First-principles data

Formula  Symmetry  Case  Method  Distance between the Mg-O neighbours that the load stretches most (at 12.5% tensile strain) [Å]  Distance between the Mg-O neighbours that the load stretches most (at 15% tensile strain) [Å]
Al2MgO4  Fd-3m, no. 227  spinel structure, in tension along [110], other stresses relaxed  r2SCAN  2.049  2.076